Calculated properties

* In5 N6 Sc1 (P31m, trigonal): HSE06 calculated widest band gap in the vicinity of the Fermi level 1.623 eV, calculated HOMO-LUMO gap 1.623 eV